Relaxed structures from a DFT study of interstitial Na near the interface of amorphous SiO2 on amorphous InGaZnO4

They can include metastable forms and reference structures, such as a clean host or a free molecule. Learned potentials proposed many of the starting structures, and made any amorphous part.

A periodic cell (Ga20In20NaO150Si35Zn20, net moment 1 μB), relaxed in HSE06:
246
Lattice="11 0 0 0 11 0 0 0 26.3236" pbc="T T T"
O 9.82 0.513 0.088
O 7.601 10.002 0.108
Si 9.265 10.028 0.051
O 6.788 1.917 0.398
O 1.512 7.57 0.505
Zn 8.914 2.103 0.565
O 4.67 3.726 0.559
Zn 0.433 5.841 0.635
Ga 6.289 0.199 0.734
O 2.177 2.579 0.742
O 2.144 10.61 0.763
In 5.353 5.806 0.915
O 9.531 6.067 1.015
O 6.638 7.454 1.092
O 9.911 9.075 1.193
In 8.581 7.574 1.953
Ga 0.901 8.681 2.008
O 9.061 3.174 2.144
Zn 2.956 3.934 2.06
In 1.944 1.052 2.246
O 1.027 4.76 2.217
O 6.065 10.777 2.474
O 4.29 5.403 2.678
Zn 4.646 9.377 2.784
Ga 10.671 3.612 2.874
O 2.686 8.469 2.856
O 10.915 7.475 3.119
O 0.75 10.263 3.111
O 5.982 2.844 3.191
O 0.411 1.996 3.288
O 3.526 10.935 3.351
O 3.103 2.542 3.47
Zn 7.847 2.491 3.459
O 8.134 8.55 3.714
Ga 5.548 4.519 3.808
Zn 3.638 6.993 3.767
O 7.01 5.626 3.935
Zn 7.403 10.308 3.894
In 5.038 1.212 4.045
Zn 0.752 5.904 3.981
O 8.55 0.848 4.249
Ga 2.236 9.872 4.178
O 5.115 8.199 4.296
O 10.33 4.507 4.511
In 10.629 0.628 4.67
In 9.92 8.181 4.831
Zn 6.814 7.391 4.918
O 2.401 6.138 4.957
Ga 2.557 2.217 5.216
O 6.137 10.883 5.283
O 1.74 0.567 5.391
In 8.389 4.938 5.404
O 4.747 4.582 5.468
O 7.271 3.161 5.607
O 2.628 9.022 5.725
O 10.595 9.845 5.743
O 4.254 1.893 5.928
O 8.585 6.947 5.884
Zn 5.027 9.313 6.005
O 0.18 7.005 6.116
O 10.103 1.86 6.328
O 1.853 3.573 6.283
Ga 3.142 4.989 6.311
In 7.923 1.266 6.382
Zn 10.856 3.656 6.363
Ga 1.88 7.539 6.538
Ga 5.627 3.521 6.756
O 6.216 7.951 6.978
O 9.437 4.779 7.312
In 1.978 10.492 7.265
O 8.178 10.504 7.433
O 2.99 6.394 7.467
Ga 9.992 6.627 7.525
O 6.115 1.834 7.633
Zn 10.038 9.83 7.617
O 4.227 10.157 7.594
Ga 4.487 0.976 7.676
O 6.573 4.908 7.698
O 3.978 3.9 7.919
Ga 7.52 8.852 7.899
O 2.722 1.274 8.175
O 1.571 8.626 8.195
O 9.211 8.134 8.288
Zn 10.349 1.66 8.366
Zn 5.68 6.626 8.403
O 8.469 2.226 8.468
Ga 2.377 3.03 8.479
O 0.306 10.989 8.476
Ga 7.952 4.03 8.618
O 0.544 3.258 8.766
O 0.349 6.167 8.801
Ga 6.783 1.492 9.427
In 2.277 6.973 9.417
O 4.339 7.643 9.522
O 6.831 9.143 9.6
O 5.002 0.724 9.706
Ga 10.767 4.685 9.676
In 4.733 9.625 9.727
Zn 4.811 4.096 9.837
O 6.607 3.311 9.953
O 8.934 4.883 9.952
Zn 0.908 9.65 10.004
O 3.103 3.019 10.271
O 6.287 6.142 10.45
O 3.481 5.563 10.589
O 2.841 10.128 10.771
O 7.646 0.731 10.86
In 8.334 9.699 10.893
O 10.292 10.35 10.877
In 3.147 1.125 11.03
O 1.374 7.998 11.11
Ga 7.923 5.841 11.232
O 0.52 4.972 11.343
Ga 4.77 6.74 11.326
O 9.764 2.503 11.466
Zn 2.355 4.286 11.539
O 8.977 7.267 11.69
In 7.736 2.672 11.82
Ga 10.583 0.894 11.871
O 1.28 1.585 12.021
O 4.739 8.487 12.079
O 5.724 2.508 12.384
In 0.116 6.905 12.36
Zn 10.563 3.835 12.638
O 7.595 4.64 12.596
In 2.683 8.913 12.733
O 7.556 9.487 12.805
O 3.611 1.145 13.1
O 4.562 5.715 13.094
O 9.93 0.041 13.441
O 2.183 6.861 13.402
O 2.455 4.173 13.476
Zn 8.498 7.91 13.533
Ga 5.749 9.203 13.533
Si 5.122 1.548 13.571
O 5.93 0.139 13.692
Zn 7.909 0.21 13.72
O 10.235 5.494 13.673
O 10.389 8.378 13.718
O 1.365 10.115 13.783
In 5.957 4.234 13.904
Si 3.113 5.627 13.908
In 1.911 2.072 14.02
O 8.231 2.098 14.025
O 10.863 2.69 14.177
Si 10.831 9.866 14.166
O 6.67 7.792 14.434
O 4.083 9.226 14.525
O 5.123 2.553 14.807
Si 9.468 2.543 14.993
Si 9.751 5.448 15.21
O 8.654 6.637 15.446
O 6.341 5.327 15.533
O 3.403 5.649 15.501
O 9.091 4.019 15.564
Si 7.01 6.743 15.639
O 10.354 10.011 15.727
O 2.092 2.006 15.998
Si 4.056 9.697 16.084
O 9.719 1.538 16.232
O 0.029 5.689 16.154
O 5.373 10.605 16.305
O 2.747 10.515 16.524
O 7.889 10.77 16.508
Si 9.495 0 16.663
Si 3.582 5.132 17.024
O 4.376 3.752 17.088
O 6.656 7.404 17.07
O 4.22 8.459 17.095
Si 2.474 0.996 17.155
Si 6.503 0.201 17.261
O 6.308 1.799 17.413
Si 0.569 5.524 17.646
O 2.087 4.981 17.656
Si 4.954 2.536 17.945
Si 5.257 7.506 17.874
O 3.788 1.422 18.021
O 4.445 6.124 17.977
O 9.929 10.752 18.193
O 1.29 0.901 18.257
O 0.528 7.009 18.306
O 10.591 4.554 18.507
O 6.448 10.56 18.748
Si 10.924 0.698 19.047
O 10.101 2.066 19.287
O 5.703 8.099 19.326
O 5.343 3.097 19.424
O 2.548 8.171 19.607
Si 1.137 7.389 19.732
Si 10.343 3.575 19.76
Si 5.84 9.62 19.896
O 4.319 9.994 20.341
O 0.238 0.02 20.479
O 3.111 3.958 20.496
O 1.39 6.038 20.561
O 0.139 8.37 20.554
O 0.639 3.54 20.711
Si 4.701 3.844 20.679
O 9.097 4.071 20.689
O 5.219 5.372 20.853
Si 3.307 8.86 20.863
Si 1.774 4.582 21.111
O 6.703 9.768 21.245
Si 0.587 9.716 21.333
O 4.03 7.687 21.724
O 2.154 9.604 21.734
O 5.015 3.02 22.03
Si 4.992 6.431 22.047
Si 8.824 3.927 22.273
O 6.467 6.958 22.389
O 7.589 2.944 22.558
O 1.896 4.764 22.706
O 10.806 9.839 22.749
O 8.91 7.97 22.759
Si 6.714 10.333 22.774
O 6.061 0.804 22.88
Si 6.13 2.402 23.007
O 10.177 3.44 23.013
O 8.497 5.367 22.974
O 8.305 10.533 23.105
Si 7.839 6.837 23.181
O 4.35 5.622 23.318
Si 9.386 9.383 23.373
O 6.049 9.326 23.814
Si 2.892 5.177 23.893
O 5.791 2.858 24.522
Si 10.59 3.54 24.579
Na 0.472 0.137 24.673
O 2.335 6.496 24.662
O 0.771 2.437 24.823
O 2.958 3.846 24.83
O 7.604 6.931 24.784
O 9.703 9.321 24.957
O 2.939 1.02 25.055
O 2.79 9.207 25.082
O 10.921 5.018 25.16
O 9.189 3.231 25.352
Si 2.292 2.502 25.464
In 6.172 8.444 25.622
In 8.692 5.306 25.68
Si 2.72 7.679 25.707
Si 3.207 10.596 25.884
Si 5.979 3.22 26.09
O 4.261 7.349 26.186
O 6.862 4.587 26.273
O 4.788 10.428 26.278

A periodic cell (Ga40In40NaO300Si70Zn40, charge +1), relaxed in HSE06:
491
Lattice="11 11 0 -11 11 0 0 0 26.3236" pbc="T T T"
Si 9.264 10.031 0.032
O 7.599 9.987 0.105
Si -1.668 10.076 0.087
O 9.811 11.517 0.08
O -3.36 9.967 0.172
O -1.231 11.549 0.396
O -4.245 12.915 0.416
O 6.753 12.895 0.397
O 1.556 7.508 0.515
Zn 8.89 13.097 0.55
O 1.539 18.54 0.519
Zn 0.445 5.826 0.618
Zn -2.12 13.162 0.598
O -6.334 14.748 0.556
O 4.674 14.758 0.56
Zn 0.426 16.813 0.603
O 2.201 2.539 0.72
Ga -4.676 11.177 0.732
Ga 6.255 11.169 0.704
O 2.186 13.528 0.737
O 2.156 10.484 0.81
O -8.835 10.556 0.773
In -5.606 5.803 0.912
In 5.381 5.798 0.902
O -1.462 6.038 1.009
O -1.482 17.085 0.972
O -4.327 7.443 1.104
O 6.625 7.468 1.091
O -0.993 9.042 1.164
O -1.08 20.085 1.177
In -2.362 7.599 1.893
Ga 0.931 8.718 1.934
In -2.42 18.598 1.887
Zn 2.991 3.908 2.019
Zn 2.991 14.891 2.004
Ga 0.944 19.675 1.985
O -1.93 3.15 2.141
O 1.046 4.73 2.199
In -9.043 12.033 2.227
In 1.915 12.019 2.204
O -1.946 14.232 2.188
O 1.04 15.749 2.199
O -4.932 10.772 2.479
O 6.056 10.768 2.458
O 4.321 5.405 2.67
O 4.322 16.405 2.67
O 2.716 8.468 2.846
Zn -6.349 9.38 2.781
Zn 4.621 9.384 2.752
Ga -0.315 3.594 2.857
O -8.272 8.464 2.853
Ga -0.309 14.61 2.877
O -0.036 7.478 3.091
O -10.23 10.245 3.099
O 0.752 10.256 3.121
O -0.046 18.473 3.098
O -5.008 13.831 3.193
O 5.992 13.83 3.181
O 0.425 1.978 3.272
O 0.437 13.001 3.305
O -7.467 10.934 3.356
O 3.517 10.939 3.351
O -7.885 13.533 3.45
Zn -3.139 13.498 3.479
O 3.121 13.537 3.452
Zn 7.854 13.48 3.452
O -2.832 8.55 3.66
O 8.151 8.545 3.664
Zn 3.654 6.993 3.76
Ga -5.444 15.506 3.8
Ga 5.554 15.501 3.798
Zn 3.665 17.982 3.765
O -3.982 5.601 3.922
Zn 0.781 5.896 3.932
Zn -3.573 10.301 3.874
Zn 7.403 10.298 3.863
O -3.983 16.61 3.927
Zn 0.786 16.896 3.945
In -5.943 12.196 4.037
In 5.034 12.204 4.025
Ga -8.754 9.866 4.176
Ga 2.24 9.861 4.169
O 8.556 11.832 4.234
O -5.855 8.192 4.285
O 5.136 8.203 4.275
O -2.443 11.845 4.253
O -0.659 4.501 4.485
O -0.644 15.517 4.512
In -0.362 0.62 4.652
In -0.358 11.622 4.659
In -1.046 8.168 4.786
In -1.064 19.165 4.789
O 2.417 6.123 4.936
Zn -4.153 7.386 4.87
Zn 6.829 7.389 4.882
O 2.419 17.131 4.945
Ga -8.429 13.2 5.196
Ga 2.561 13.204 5.188
O -4.84 10.866 5.271
O 6.149 10.88 5.26
In -2.598 4.932 5.389
O -9.255 11.553 5.383
O 1.744 11.556 5.396
In -2.592 15.939 5.39
O -6.241 15.57 5.458
O 4.761 15.574 5.458
O -3.702 14.162 5.591
O 7.292 14.154 5.582
O -8.361 9.01 5.716
O 2.635 9.01 5.712
O -0.435 9.838 5.721
O -0.423 20.835 5.707
O -2.403 6.946 5.823
O -2.412 17.951 5.833
O -6.734 12.876 5.91
O 4.26 12.884 5.911
Zn -5.94 9.302 6.001
Zn 5.048 9.31 5.988
O 0.194 7.002 6.096
O 0.189 18.01 6.099
O -0.887 1.858 6.302
O 1.864 3.561 6.251
Zn -0.128 3.652 6.34
Ga 3.15 4.977 6.295
O -0.882 12.859 6.316
O 1.868 14.562 6.263
Ga 3.154 15.977 6.3
In -3.052 12.265 6.379
In 7.936 12.261 6.364
Zn -0.126 14.654 6.357
Ga 1.891 7.53 6.527
Ga 1.89 18.529 6.528
Ga -5.358 14.521 6.75
Ga 5.641 14.516 6.745
O -4.758 7.947 6.973
O 6.233 7.951 6.966
O -1.544 4.782 7.28
In -8.995 10.482 7.26
In 2.001 10.484 7.26
O -1.55 15.788 7.29
O 2.999 6.382 7.449
O -2.813 10.51 7.443
O 8.19 10.501 7.413
Ga -0.98 6.619 7.508
O 2.996 17.382 7.455
Ga -0.98 17.623 7.515
Zn -0.949 9.823 7.601
O -6.754 10.149 7.578
O 4.244 10.151 7.574
O -4.868 12.836 7.61
O 6.131 12.832 7.608
Zn -0.948 20.823 7.588
O -4.402 4.905 7.668
Ga -6.493 11.969 7.666
Ga 4.502 11.971 7.659
O -4.409 15.908 7.677
Ga -3.465 8.854 7.901
Ga 7.534 8.853 7.891
O -7.011 14.89 7.902
O 3.994 14.892 7.904
O 1.581 8.617 8.178
O -8.261 12.268 8.153
O 2.738 12.267 8.166
O 1.581 19.618 8.181
Zn -0.637 1.654 8.345
O -1.775 8.121 8.251
O -1.775 19.127 8.253
Zn -5.291 6.625 8.403
Zn 5.702 6.628 8.399
O -10.683 10.981 8.445
Zn -0.635 12.653 8.357
O -2.514 13.23 8.45
O 8.485 13.226 8.441
Ga 2.393 3.019 8.47
O 0.319 10.979 8.456
Ga 2.393 14.022 8.465
Ga -3.037 4.025 8.606
Ga -3.038 15.03 8.611
O 0.559 3.255 8.741
O 0.558 14.259 8.74
O 0.371 6.155 8.78
O 0.37 17.159 8.785
In 2.294 6.971 9.405
Ga -4.2 12.491 9.411
Ga 6.796 12.49 9.408
In 2.295 17.971 9.408
O -6.645 7.641 9.505
O 4.354 7.641 9.503
O -4.148 9.133 9.602
O 6.853 9.14 9.592
Ga -0.216 4.679 9.664
In -6.246 9.62 9.731
In 4.752 9.621 9.725
O -5.979 11.718 9.679
O 5.019 11.718 9.679
Ga -0.217 15.681 9.666
Zn -6.176 15.088 9.834
Zn 4.824 15.087 9.836
O -2.05 4.893 9.921
O -4.381 14.309 9.932
O 6.621 14.309 9.928
O -2.05 15.892 9.928
Zn 0.919 9.648 10
Zn 0.918 20.646 9.996
O -7.883 14.012 10.257
O 3.115 14.016 10.255
O -4.7 6.137 10.43
O -4.699 17.14 10.431
O 3.497 5.556 10.569
O 3.498 16.558 10.573
O -8.144 10.126 10.749
O 2.855 10.125 10.749
O -3.341 11.727 10.838
O 7.662 11.729 10.833
In -2.655 9.698 10.911
In 8.346 9.701 10.904
O -0.698 10.354 10.859
O 10.303 10.357 10.853
In -7.845 12.12 11.026
In 3.153 12.121 11.017
O 1.389 7.993 11.094
O 1.389 18.994 11.095
Ga -3.061 5.837 11.217
Ga -3.063 16.837 11.22
O 0.535 4.97 11.327
Ga -6.214 6.733 11.32
Ga 4.785 6.733 11.319
O 0.537 15.968 11.329
O -1.225 2.505 11.445
O -1.226 13.503 11.446
Zn 2.37 4.283 11.528
Zn 2.371 15.283 11.53
O -2.016 7.268 11.676
O -2.011 18.265 11.677
In -3.253 13.652 11.823
In 7.748 13.653 11.819
Ga -0.407 0.897 11.863
Ga -0.409 11.894 11.866
O 1.29 1.587 12.004
O 1.289 12.584 12.002
O -6.246 8.488 12.062
O 4.753 8.487 12.059
In 0.133 6.905 12.353
O -5.27 13.495 12.36
O 5.73 13.5 12.352
In 0.135 17.902 12.354
Zn -0.429 3.837 12.625
O -3.393 4.63 12.572
Zn -0.426 14.833 12.626
O -3.394 15.63 12.575
In -8.3 8.908 12.734
In 2.7 8.909 12.733
O -3.428 9.483 12.817
O 7.576 9.484 12.812
O 4.576 5.71 13.073
O -7.381 12.136 13.087
O 3.621 12.14 13.079
O 4.578 16.712 13.077
O 2.2 6.856 13.386
O -1.065 11.035 13.427
O 9.938 11.037 13.423
O 2.201 17.856 13.385
O 2.469 4.169 13.459
Zn -2.488 7.897 13.535
Ga -5.241 9.195 13.534
Ga 5.76 9.197 13.525
Si 5.134 12.543 13.546
O 2.471 15.17 13.461
Zn -2.486 18.898 13.531
Si -5.868 12.541 13.555
O -0.757 5.496 13.656
O -0.596 8.377 13.703
O -5.062 11.132 13.68
O 5.94 11.133 13.665
O -0.743 16.491 13.662
O -0.593 19.378 13.701
O -9.624 10.119 13.759
O 1.373 10.118 13.76
Zn -3.083 11.195 13.767
Zn 7.918 11.196 13.765
Si 3.129 5.621 13.896
In -5.028 15.229 13.893
In 5.976 15.231 13.895
Si 3.13 16.622 13.898
In 1.921 2.068 14.011
O -2.76 13.092 14.011
In 1.922 13.066 14.006
O 8.244 13.093 14.011
O -0.127 2.686 14.155
Si -0.158 9.865 14.155
O -0.128 13.679 14.155
Si -0.156 20.866 14.152
O -4.327 7.777 14.421
O 6.671 7.776 14.411
O -6.909 9.215 14.518
O 4.092 9.222 14.512
O 5.144 13.547 14.781
O -5.867 13.55 14.787
Si -1.519 2.543 14.98
Si -1.521 13.54 14.981
Si -1.235 5.448 15.198
Si -1.233 16.446 15.199
O -2.335 6.639 15.428
O -2.334 17.637 15.414
O -1.899 4.019 15.542
O -4.638 5.317 15.524
O 3.429 5.636 15.484
O -1.898 15.017 15.542
O -4.638 16.316 15.52
O 3.422 16.643 15.488
Si -3.981 6.737 15.633
Si -3.979 17.736 15.622
O -0.633 10.012 15.715
O -0.632 21.014 15.711
O -8.898 12.998 15.985
O 2.121 13.006 15.976
O 0.045 5.682 16.137
Si -6.935 9.685 16.082
Si 4.069 9.695 16.075
O -1.262 1.54 16.217
O -1.271 12.536 16.216
O 0.035 16.685 16.153
O -5.612 10.586 16.294
O 5.387 10.606 16.279
O -8.245 10.508 16.512
O 2.759 10.513 16.511
O -3.099 10.766 16.484
O 7.901 10.78 16.466
Si 9.508 11.003 16.649
Si -1.491 10.999 16.658
Si 3.601 5.121 17.013
O 6.674 7.401 17.05
Si 3.595 16.121 17.014
O -4.337 7.399 17.06
O -6.774 8.449 17.092
O 4.244 8.459 17.084
Si -8.522 11.987 17.146
Si 2.482 11.996 17.142
O -6.606 14.74 17.081
O 4.394 14.742 17.07
Si 6.516 11.198 17.242
Si -4.485 11.184 17.255
O -4.686 12.781 17.402
O 6.317 12.793 17.408
O 2.104 4.97 17.633
Si 0.585 5.515 17.633
O 2.099 15.961 17.636
Si 0.582 16.512 17.645
Si -5.734 7.497 17.874
Si 5.278 7.5 17.862
Si -6.036 13.52 17.94
Si 4.963 13.531 17.941
O 4.467 6.117 17.957
O -7.208 12.411 18.011
O 3.795 12.418 18.012
O 4.456 17.112 17.968
O -1.067 10.757 18.186
O 9.927 10.753 18.18
O -9.713 11.897 18.239
O 1.282 11.917 18.219
O 0.545 6.997 18.289
O 0.561 17.998 18.3
O -0.394 4.539 18.485
O -0.398 15.551 18.51
O -4.537 10.539 18.739
O 6.476 10.539 18.719
Si -0.075 0.696 19.04
Si -0.066 11.701 19.044
O -0.902 2.061 19.286
O -5.282 8.085 19.324
O 5.739 8.084 19.312
O -0.897 13.066 19.285
O -5.645 14.07 19.421
O 5.347 14.099 19.417
O 2.581 8.134 19.58
O 2.578 19.141 19.62
Si -0.647 3.573 19.748
Si 1.152 7.387 19.716
Si 1.158 18.372 19.733
Si -0.653 14.572 19.767
Si -5.14 9.606 19.9
Si 5.862 9.61 19.876
O -6.662 9.975 20.346
O 4.339 9.974 20.306
O 3.123 3.966 20.462
O 0.167 8.384 20.519
O -10.751 11.014 20.468
O 0.28 11.022 20.458
O 3.115 14.96 20.491
O 0.156 19.366 20.535
O 1.384 6.03 20.551
O 1.386 17.026 20.572
O 0.654 3.525 20.692
O -1.881 4.093 20.683
O 0.643 14.532 20.718
Si -6.291 14.828 20.668
Si 4.703 14.841 20.676
O -1.896 15.082 20.696
O 5.247 5.349 20.842
Si 3.324 8.842 20.836
Si -7.671 8.84 20.876
O 5.227 16.366 20.865
Si 1.784 4.575 21.087
Si 1.778 15.571 21.12
O -4.28 9.76 21.25
O 6.717 9.78 21.229
Si 0.611 9.721 21.331
Si 0.603 20.707 21.318
O 4.05 7.669 21.702
O -8.833 9.595 21.73
O 2.184 9.588 21.704
O -6.952 7.676 21.755
Si 5.005 6.414 22.026
O -6.006 14.006 22.029
O 5.013 14.009 22.024
Si -5.993 6.413 22.071
Si -2.158 3.961 22.266
Si -2.178 14.919 22.277
O -4.517 6.939 22.414
O 6.475 6.953 22.375
O -3.431 13.952 22.541
O 7.586 14.004 22.552
O 1.914 4.73 22.686
O -0.171 9.82 22.719
O 1.912 15.753 22.714
O -0.179 20.82 22.736
O -2.098 8.035 22.823
Si -4.249 10.342 22.774
Si 6.733 10.342 22.757
O -2.08 18.951 22.765
O -4.949 11.797 22.88
O 6.107 11.823 22.885
O -0.815 3.433 23.005
O -2.443 5.405 22.986
Si -4.879 13.394 22.998
Si 6.142 13.422 23
O -0.834 14.426 23.017
O -2.512 16.353 23.014
O 8.326 10.526 23.085
O -2.673 10.591 23.095
Si -3.134 6.87 23.196
Si -3.167 17.832 23.183
O 4.366 5.599 23.301
O 4.367 16.59 23.339
Si -1.565 9.466 23.399
Si -1.601 20.371 23.358
O -4.903 9.333 23.831
O 6.066 9.337 23.8
Si 2.917 5.122 23.869
Si 2.916 16.104 23.911
O -5.209 13.856 24.52
O 5.807 13.881 24.519
Si -0.407 3.512 24.571
Na -10.521 11.115 24.624
Si -0.423 14.477 24.585
O 2.349 6.408 24.681
O 2.373 17.406 24.732
O 0.771 2.402 24.816
O 2.985 3.773 24.789
O -3.396 6.907 24.806
O 0.747 13.402 24.848
O 2.968 14.751 24.814
O -3.422 17.936 24.787
O -1.287 20.323 24.945
O -1.309 9.399 24.983
O 2.821 9.122 25.069
O -8.18 9.152 25.089
O -8.067 11.959 25.051
O 2.99 11.967 25.107
O -0.074 4.982 25.169
O -0.108 15.977 25.165
O -1.817 3.21 25.336
O -1.848 14.209 25.345
Si 2.298 2.452 25.438
Si 2.258 13.41 25.443
In -4.762 8.446 25.625
In 6.138 8.447 25.601
In -2.303 16.293 25.626
In -2.293 5.286 25.655
Si 2.737 7.613 25.692
Si 2.756 18.628 25.725
Si -7.775 10.544 25.886
Si 3.159 10.518 25.871
Si -5.027 14.217 26.085
Si 5.975 14.217 26.089
O -6.697 7.336 26.213
O 4.288 7.287 26.164
O -4.11 4.561 26.31
O 4.767 10.33 26.299
O -6.194 10.395 26.3
O -4.128 15.576 26.285
